K on W's site in amorphous W36Si14N50, mean over sites; PBEsol on r2SCAN geometries (remark: not checked against measurements; a learned potential made the glass; the glass settled further at some sites; only 1 site gave a value; sites were chosen for an easy hop of the host's atom); vacancy-mediated migration barrier into an adjacent W vacancy 0.42 eV
W-site Zr in amorphous W₅₀Si₂₀N₃₀, mean over sites; r2SCAN (remark: not checked against measurements; a learned potential made the glass; some hops end in hardly any well; sites were chosen for an easy hop of the host's atom); vacancy-mediated migration barrier into an adjacent W vacancy 0.79 eV
W-site Mg in amorphous W₃₉Si₂₃N₃₈, mean over sites; RPBE on r2SCAN geometries (remark: not checked against measurements; a learned potential made the glass; some hops don't start from their lowest state; some hops end in hardly any well; sites were chosen for an easy hop of the host's atom); vacancy-mediated migration barrier into an adjacent W vacancy 0.44 eV
W-site Ga in amorphous WSi₂, mean over sites; r2SCAN (remark: not checked against measurements; a learned potential made the glass; sites were chosen for an easy hop of the host's atom); vacancy-mediated migration barrier into an adjacent W vacancy 0.67 eV